Calculated properties

[HSE06] Sr2CoO4 (Cmce, no. 64): calculated band gap = 1.75 eV
[HSE06] CoGa2S4 (I-4): calculated least direct gap = 3.26 eV
[HSE06] Na3Mn2O6 (C2, no. 5): calculated least direct gap = 0.43 eV
[r2SCAN+rVV10] K2PuSnS4 (P2/m, no. 10): electron mass (at 7° from a) = 4.8 m_e, electron mass (along b) = 11 m_e, electron mass (at 7° from the normal to the ab plane) = 28 m_e